First-principles data

The (001) surface of C54 TiSi2 (space group Fddd) (12.7 Å film) was studied in r²SCAN, where its work function φ equals 3.56 eV. As measured, TiSi2 (Fddd) has a work function of 3.95 eV. Within GGA-PBE, the Zr<sub>2</sub>N (001) surface (space group No. 136) (8.2 Å film) is found to have a work function φ of 3.05 eV. the Ge<sub>4</sub>Si<sub>3</sub>C (11-20) surface (space group No. 160) (7.5 Å film) was studied in GGA-PBEsol, where its work function φ equals 4.72 eV. A (10-10) slab of Sn<sub>2</sub>CdNi (about 7 Å thick (on the ordered crystal's own axes), with Ga for the outermost Sn) was studied in GGA-PBE, where its work function φ equals 4.03 eV. Within GGA-PBE, the FeNi (11-20) surface (space group No. 187) (7.4 Å film) is found to have a work function φ of 3.73 eV. Within GGA-PBEsol, the Cu<sub>5</sub>Ni (010) surface (space group No. 12) (15.1 Å film) is found to have a work function φ of 4.51 eV. the Cu<sub>3</sub>Ni<sub>2</sub>Co (110) surface (space group No. 47) (6.2 Å film) was studied in GGA-PBE, where its work function φ equals 4.88 eV. Within RPBE, the MnP-type nickel monosilicide (100) surface (space group No. 62) (10.2 Å film) is found to have a work function φ of 4.57 eV. When NiSi (Pnma) is measured, the work function is 4.84 eV. A two-dimensional (2D) nanosheet of Nb<sub>2</sub>TaSe<sub>6</sub> (space group No. 12) (2 layers) was studied in vdW-DF-cx, where its work function φ equals 5.28 eV. Within GGA-PBEsol, the TiZrSi<sub>2</sub> (010) surface (space group No. 26) (10.3 Å film) is found to have a work function φ of 3.80 eV. Within GGA-PBEsol, Fe substituting for W (next to 6 S) in a sheet of W2MoS4Se2 (25% Fe) is found to have a work function φ of 4.70 eV. the NiAs-type titanium monoarsenide (11-20) surface (space group No. 194) (7.2 Å film) was studied in GGA-PBE, where its work function φ equals 4.28 eV.